{"compound": "gaseous TiCpCl3", "system": "name: trichloro(cyclopentadienyl)titanium", "method": "G0W0@ωB97X-D3(BJ)//ωB97X-D3(BJ)", "remark": "not checked against measurements", "ionization energy of occupied level 7, counted from the highest, degenerate levels grouped [eV]": 14.3, "ionization energy of occupied level 8, counted from the highest, degenerate levels grouped [eV]": 14.6, "ionization energy of occupied level 9, counted from the highest, degenerate levels grouped [eV]": 14.9, "ionization energy of occupied level 10, counted from the highest, degenerate levels grouped [eV]": 18.6, "ionization energy of occupied level 11, counted from the highest, degenerate levels grouped [eV]": 19.1, "ionization energy of occupied level 12, counted from the highest, degenerate levels grouped [eV]": 23.7}
{"compound": "gaseous GeH2Br2", "system": "name: dibromogermane", "method": "G0W0@ωB97X-D3(BJ)//ωB97X-D3(BJ)", "remark": "not checked against measurements", "ionization energy of occupied level 7, counted from the highest, degenerate levels grouped [eV]": 24.3, "ionization energy of occupied level 8, counted from the highest, degenerate levels grouped [eV]": 24.9}
{"compound": "gaseous LuH2", "system": "name: lutetium dihydride", "method": "G0W0@ωB97X-D3(BJ)//ωB97X-D3(BJ)", "remark": "not checked against measurements", "ionization energy of occupied level 7, counted from the highest, degenerate levels grouped [eV]": 16.9, "ionization energy of occupied level 8, counted from the highest, degenerate levels grouped [eV]": 36.6, "ionization energy of occupied level 9, counted from the highest, degenerate levels grouped [eV]": 37.1}
{"compound": "gaseous styrene", "method": "G0W0@ωB97X-D3(BJ)//ωB97X-D3(BJ)", "ionization energy of occupied level 7, counted from the highest, degenerate levels grouped [eV]": 14.2, "ionization energy of occupied level 8, counted from the highest, degenerate levels grouped [eV]": 14.5, "ionization energy of occupied level 9, counted from the highest, degenerate levels grouped [eV]": 15.0, "ionization energy of occupied level 10, counted from the highest, degenerate levels grouped [eV]": 15.5, "ionization energy of occupied level 11, counted from the highest, degenerate levels grouped [eV]": 16.0, "ionization energy of occupied level 12, counted from the highest, degenerate levels grouped [eV]": 17.2}